First-principles data

| crystal | symmetry | theory | elastic constant C12 [GPa] | elastic constant C44 [GPa] | largest spin moment on one atom [μB] | magnetocrystalline anisotropy (positive for an easy axis) [meV/atom] | magnetocrystalline anisotropy per volume (positive for an easy axis) [MJ/m³] | orbital moment of the most magnetic element [μB] |
|---|---|---|---|---|---|---|---|---|
| quaternary Heusler CrFeCoGe | F-43m | PBEsol | 227.8 | 138.5 | 1.693 | 0.000 | 0.000 | -0.008 |